{"compound": "KInGeTe₄", "space_group": "I4̄", "method": "HSE06", "calculated energy gap [eV]": 1.53}
{"compound": "CsCd₂TlP₂", "space_group": "P4/nmm", "method": "r2SCAN+rVV10", "heat of formation [eV/atom]": -0.25}
{"compound": "BiCd₂I₇", "space_group": "R3̄", "method": "r2SCAN+rVV10", "heat of formation [eV/atom]": -0.49}
{"compound": "KPdO(PO4)", "space_group": "C2/m", "method": "r2SCAN+rVV10", "heat of formation [eV/atom]": -1.65}